Calculated properties

Hg3BeTe4 [I-42m] was studied in G0W0 with spin-orbit coupling, where its calculated bandgap equals 0.64 eV.
Within the study of a defect (r2SCAN+rVV10, against HSE06's band edges), Naᵢ in monoclinic HgMg₂Te₃ [#9] is found to have a mid-gap defect formation energy in the most favourable chemical-potential limit of 0.50 eV and an interstitial E_f at EF = Eg/2 (elemental chemical potential) of -1.05 eV.
tetragonal BiYLa [#129] was studied in DFT (r2SCAN), where its ΔHf equals -0.85 eV/atom.
Within DFT (r2SCAN), Clᵢ in tetragonal GaTi₈C₄ [#87] is found to have an Eb of one added Cl atom of 0.32 eV, a relaxation volume of one Cl interstitial of 18.0 Å³ and a net cell magnetic moment change ΔM for one added Cl atom of 0.00 μB.